We ran PBEsol on Ti3Mo3Ge2Si (P-62m) and found that its V/N is 15 Å³ per atom. When ordered Hg0.5Cd0.5C2N2S2 (I-4) is calculated with HSE06 (remark: doubtful: it includes the strain energy of another functional's geometry), the ΔH_f is 0.2 eV per atom. We ran r²SCAN on HfSiC2 (P3m1) (+0.5% axial strain in the [0001] direction) and found that its average lateral strain is -0.156 %. When ordered Zr0.75Ti0.25O2 (P-43m) (ε_biax = -0.8% in the (001) plane) is calculated with HSEsol, the computed band gap is 5.1 eV. We ran PET-OMat-S+D3(BJ) (machine-learned potential) on Cd2ZnSeTe2 (I-4m2) ([001], [100] shear strain component = +3.6%) (remark: without LO-TO splitting) and found that its highest Γ-point phonon frequency is 188 cm^-1. When NiCu intermetallic (R-3m) is calculated with AM05, the net spin moment is 0.2 Bohr magnetons per atom. When TiTaHfRu3 intermetallic (P3m1) is calculated with PBEsol, the wavenumber of the lowest-lying optical phonon at the Brillouin zone centre (negative if imaginary) is 130.0 cm^-1, the phonon contribution to the basal-plane electrical resistivity at room temperature is 22.96 uOhm cm, the c-axis electron-phonon resistivity at room temperature is 19.06 uOhm cm, the λ_ep is 0.399 and the electron mean free path at room temperature is 9.555 nm. We ran PBEsol+DMFT on RuPtGaAl intermetallic (F-43m) and found that its largest paramagnetic-state d-shell local moment at long times is 0.095 μB, its largest instantaneous d-shell magnetic moment is 1.393 μB and its effective mass enhancement is 1.111. When AuNi2Zn intermetallic (I-4m2) is calculated with HISS, the computed band gap is 0.0 eV. When Hf2MoSiC4 (P3m1) is calculated with PBEsol, the mean density of states in a window of roughly ±0.2 eV centred on E_F is 0.280 states/eV per atom, the elastic stiffness constant C11 is 272.6 GPa, the elastic stiffness constant C12 is 128.0 GPa, the elastic stiffness constant C13 is 130.6 GPa, the elastic stiffness constant C33 is 352.5 GPa and the elastic stiffness constant C44 is -6.31 GPa. When cobalt germanide (CoGe2) (Cmce) ([001], [100] shear strain component = +5.4%) is calculated with HISS, the computed band gap is 0.0 eV. Experiment gives unstrained CoGe2 (phase not stated) a band gap of 0 eV (metallic, no gap). When ordered In0.6Ga0.2Al0.2As (Cm) (at the lattice parameters of In3GaAlP5) is calculated with r²SCAN, the wavenumber of the lowest-lying optical phonon at the Brillouin zone centre (negative if imaginary) is 40.39 cm^-1. We ran PET-MAD-S 1.6 (machine-learned potential) on NbGa intermetallic (Cmmm) (remark: doubtful: it relaxed to a cell whose proportions differ from the given one's by over 8%) and found that its V/N is 17 Å³ per atom. We ran GAM on Pb3GeSn2 (P3m1) and found that its V/N is 42 Å³ per atom. When P2Se3 (P-3m1) (at the lattice parameters of As2Se3) is calculated with r²SCAN+D3(BJ), the mean NN distance is 2.598 angstrom and the mean distance d_avg of the 6 nearest atoms from the P site is 2.644 angstrom. When Cd3Hg3Se5Te (P3m1) is calculated with N12 (remark: without LO-TO splitting), the highest Γ-point phonon frequency is 184 cm^-1.